We ran HSE06 hybrid DFT on CsLiSnS2 (space group C2/m) and found that its theoretical band gap is 2.06 eV.
When Ba4LaPt3O12 (space group C2/m) is calculated with HSE06 hybrid DFT, the theoretical band gap is 0.00 eV.
We ran HSE06 hybrid DFT on C6H6Br2Cl2CuN4 (space group C2/c) and found that its theoretical band gap is 2.67 eV.
We ran HSE06 hybrid DFT on Ag2Mg2TeO6 (space group C2/m) and found that its theoretical band gap is 2.62 eV.
We ran HSE06 hybrid DFT on chlorogermane (space group Cmc21) and found that its theoretical band gap is 5.97 eV.
We ran HSE06 hybrid DFT on NaCu2(SO4)2(OH)·H2O (space group Cm) and found that its theoretical band gap is 4.21 eV.
We ran r2SCAN meta-GGA on SrLaZn10 (space group Pmmm) and found that its theoretical band gap is 0.00 eV.
When AcZnSnH (space group P3m1) is calculated with HSE06 hybrid DFT, the theoretical band gap is 0.67 eV.
We ran r2SCAN meta-GGA on Pd3AgS (space group Pma2) and found that its theoretical band gap is 0.00 eV.
We ran HSE06 hybrid DFT on Cu2FeGeTe4 (space group I-42m) and found that its theoretical band gap is 0.63 eV.
We ran HSE06 hybrid DFT on MgNb4VO12 (space group P1) and found that its theoretical band gap is 1.08 eV.
When CsNa2BSeS2 (space group Pmmn) is calculated with HSE06 hybrid DFT, the theoretical band gap is 3.22 eV.
When RbCoNbS3 (space group P21/m) is calculated with HSE06 hybrid DFT, the theoretical band gap is 0.94 eV.
We ran HSE06 hybrid DFT on Na2CrH5 (space group Pnma) and found that its theoretical band gap is 4.74 eV.
We ran HSE06 hybrid DFT on RbAgFe2Cl8 (space group C2/m) and found that its theoretical band gap is 2.70 eV.
We ran HSE06 hybrid DFT on Rb4YPu3O12 (space group I4/mmm) and found that its theoretical band gap is 2.07 eV.
When Au2TlP (space group I-42d) is calculated with HSE06 hybrid DFT, the theoretical band gap is 0.56 eV.
When CdGaCrO4 (space group Imma) is calculated with HSE06 hybrid DFT, the theoretical band gap is 3.40 eV.
When LiWO3 (space group C2/m) is calculated with r2SCAN+U, the theoretical band gap is 1.93 eV.
We ran HSE06 hybrid DFT on La6SeCl8 (space group R-3) and found that its theoretical band gap is 0.00 eV.
We ran HSE06 hybrid DFT on AlCr2VO6 (space group R3) and found that its theoretical band gap is 3.09 eV.
When Rb3CdMn2Cl9 (space group P-3m1) is calculated with HSE06 hybrid DFT, the theoretical band gap is 4.17 eV.
We ran r2SCAN meta-GGA on L10 VIr (space group P4/mmm) and found that its theoretical band gap is 0.00 eV.
When Sc2CHF (space group P3m1) is calculated with HSE06 hybrid DFT, the theoretical band gap is 1.94 eV.
When Sn2PoS6 (space group P-31m) is calculated with HSE06 hybrid DFT, the theoretical band gap is 1.92 eV.
When BaBiCuTe3 (space group P21/m) is calculated with HSE06 hybrid DFT, the theoretical band gap is 1.22 eV.
We ran HSE06 hybrid DFT on Na2ZrSiO5 (space group P21/c) and found that its theoretical band gap is 5.74 eV.
We ran HSE06 hybrid DFT on CsSb2O4(PO4) (space group C2/m) and found that its theoretical band gap is 4.14 eV.
We ran HSE06 hybrid DFT on C4H4N6O7 (space group P-1) and found that its theoretical band gap is 4.02 eV.
When C3H6N14O2 (space group P-1) is calculated with HSE06 hybrid DFT, the theoretical band gap is 4.59 eV.
When CdTeBr6 (space group C2/m) is calculated with HSE06 hybrid DFT, the theoretical band gap is 2.67 eV.
When ThSe2Cl2 (space group C2/m) is calculated with HSE06 hybrid DFT, the theoretical band gap is 1.90 eV.